dissociation of adsorbed HCOOH to adsorbed HCO and OH on the Ru(10-15) surface with CO preadsorbed at a coverage of 8.9 nm⁻², supercell area of 1.35 nm²
functional: harmonic transition-state theory on optB88-vdW//rev-vdW-DF2
remark: the same calculation in rev-vdW-DF2 missed its lab check on clean surfaces' barriers; the layer rearranges into a higher form than its reference, and a lower one may exist; the barrier may be too high, as the path starts above the reactants' lowest state; the search may have missed a lower arrangement of the layer
log10 of the forward rate constant in s⁻¹ (200 °C): 1.1
log10 of the forward rate constant in s⁻¹ (300 °C): 3.0
log10 of the forward rate constant in s⁻¹ (400 °C): 4.3
log10 of the backward rate constant in s⁻¹ (300 °C, per site at unit coverages): 1.3

F loss from HfF2* to give HfF* and F* on the Si-terminated (210) facet of HfSi (axis convention b < c < a)
functional: harmonic transition-state theory on r²SCAN+rVV10//rev-vdW-DF2
remark: the same calculation in rev-vdW-DF2 missed its lab check on barriers; the barrier may be too low, as DFT didn't follow the whole path
log10 of the forward rate constant in s⁻¹ (200 °C): -5.8
log10 of the forward rate constant in s⁻¹ (300 °C): -2.4
log10 of the forward rate constant in s⁻¹ (400 °C): 0.0
log10 of the backward rate constant in s⁻¹ (300 °C, per site at unit coverages): 6.4

elementary step SiH4* + Cl* ⟶ SiH3* + HCl* on Cl-precovered Ir(111) at 7.8 Cl per nm², supercell area of 1.03 nm²
functional: harmonic transition-state theory on RPBE//rev-vdW-DF2
remark: a pose with a barely broken bond is lower; an adsorbed state may be short-lived; only a state on top of the layer, and a chemisorbed one may have been missed; it may split as it lands; the search may have missed a lower arrangement of the layer; only an estimate, as no saddle converged
log10 of the forward rate constant in s⁻¹ (200 °C, per site at unit coverages): 8.7
log10 of the forward rate constant in s⁻¹ (300 °C, per site at unit coverages): 8.8
log10 of the forward rate constant in s⁻¹ (400 °C, per site at unit coverages): 8.9

the reaction Rh(CH2CHCHCH2)(Cp)* + O* → Rh(CH2CHCHCH)(Cp)* + OH* on Rh(111) precovered with 10.2 O per nm², 1.57 nm² cell
functional: harmonic transition-state theory on optB88-vdW//rev-vdW-DF2
remark: the same calculation in rev-vdW-DF2 missed its lab check on clean surfaces' barriers; an adsorbate's ring lies on the surface, and has nearly left its metal; only an estimate, as no saddle converged; may be too fast, as any rise to the separated fragments isn't counted
log10 of the forward rate constant in s⁻¹ (200 °C, per site at unit coverages): 0.9
log10 of the forward rate constant in s⁻¹ (300 °C, per site at unit coverages): 3.5
log10 of the forward rate constant in s⁻¹ (400 °C, per site at unit coverages): 5.2